First-principles data

crystal	space group	system	theory	remark	result
Pb2SnTiO6	Fm-3m	+2.25% equibiaxial strain in (001)	SevenNet-l3i5 (machine-learned potential)	-	elastic strain energy 10.87 meV/atom; ⟨σ∥⟩ (tension positive) 5.626 GPa
L12 TiCo3	Pm-3m	under uniaxial strain of +2.4% in the [111] direction, other dimensions fixed	EAM (force field)	-	elastic strain energy 5.974 meV/atom; stress along the uniaxial loading direction (positive for tension) 6.177 GPa
BaNb2O6 (barium metaniobate)	Pmma	+0.8% equibiaxial strain in (010)	r²SCAN	-	elastic strain energy 1.479 meV/atom; ⟨σ∥⟩ (tension positive) 2.495 GPa
WAs2 (tungsten diarsenide)	C2/m	+1.2% equibiaxial strain in (100)	PET-MAD-S 1.6 (machine-learned potential)	-	elastic strain energy 3.449 meV/atom; ⟨σ∥⟩ (tension positive) 2.748 GPa
A15 V3Sn	Pm-3n	ε_biax = -1.5% in the (111) plane, all other strains zero	r2SCAN+SOC	-	elastic strain energy 8.027 meV/atom; ⟨σ∥⟩ (tension positive) -5.819 GPa
Cr8Ru	I4/mmm	-1.5% biaxial strain in the (001) plane	MACE-MPA-0 (machine-learned potential)	-	elastic strain energy 7.412 meV/atom; ⟨σ∥⟩ (tension positive) -6.580 GPa
HfNbCGe	P-3m1	-1.2% equibiaxial strain in (11-20)	PET-OMat-S (machine-learned potential)	-	elastic strain energy 5.061 meV/atom; ⟨σ∥⟩ (tension positive) -4.492 GPa
CaLa2Ag6	P6/mmm	under uniaxial strain of -2.4% in the [11-20] direction, other dimensions fixed	PET-OMat-S (machine-learned potential)	-	elastic strain energy 4.189 meV/atom; stress along the uniaxial loading direction (positive for tension) -2.295 GPa
YbPt	Pm-3m	-1.2% equibiaxial strain in (111)	r²SCAN	-	elastic strain energy 2.786 meV/atom; ⟨σ∥⟩ (tension positive) -1.945 GPa
Ta3Cr2	I4/mmm	+3.6% equibiaxial strain in (001)	PET-OMat-S (machine-learned potential)	-	elastic strain energy 39.87 meV/atom; ⟨σ∥⟩ (tension positive) 10.80 GPa
CuZnS2O8	C2/m	+2.25% equibiaxial strain in (001)	SevenNet-l3i5 (machine-learned potential)	-	elastic strain energy 4.813 meV/atom; ⟨σ∥⟩ (tension positive) 2.865 GPa
Ba2BiBr	R-3m	ε_biax = -3% in the (0001) plane, all other strains zero	PBEsol	doubtful: two programs disagree under PBEsol	elastic strain energy 15.24 meV/atom